{"compound": "orthorhombic Mg2CuScS4", "space_group": "Pmm2, orthorhombic", "method": "r²SCAN", "energy relative to the ordered I-42m structure [meV/atom]": 50.48}
{"compound": "Cu2CdGeS4", "space_group": "Aem2", "method": "WC", "remark": "doubtful: it includes the strain energy of another functional's geometry", "energy relative to the ordered I-42m structure [meV/atom]": 24.25}